Computed values

## breaking of the Si-N bond of the SiN_x model cluster Si(NH2)2(OH)-NHSiH3 by the HF/H3O⁺ pair in water, 3 additional explicit water molecules, 1 M preassociated etchant, associative pathway
PBE0-D3(BJ)/SMD//B3LYP-D4 results
remark: this method missed its lab check
ΔG_RC relative to isolated reactants (T = 25 °C): -31.6 kJ mol⁻¹
Gibbs free energy of the first transition state (Si-F bond formation and H transfer) relative to the separated reactants at 25 °C: -11.1 kJ mol⁻¹
G_rel of the 1st intermediate (adduct, T = 25 °C, referenced to separated reactants): -52.3 kJ mol⁻¹
relative Gibbs energy of the adduct INT2 (25 °C, separated reactants as zero): -106.3 kJ mol⁻¹
free energy of the Si–O bond-forming transition state TS3 relative to the isolated reactants at 25 °C: -72.2 kJ mol⁻¹
Gibbs energy of the third reaction intermediate (adduct) minus the summed Gibbs energies of the individual reactants at 25 °C: -88.8 kJ mol⁻¹

## aluminum nitride (AlN), H_{i}, charge 0, spin 1/2, about C3v symmetry, nucleus: Al with 4 N at 1.88 to 1.90 Å, 3.96 Å from the atom with the most spin, mean of 3 alike
PBEsol on HSE06 geometries results
remark: this charge is never the stable one; the isotropic part lacks core polarization
isotropic component of the aluminum-27 hyperfine interaction: 31.5 MHz
²⁷Al dipolar hyperfine coupling b (A_∥ = a_iso + 2b): 2.82 MHz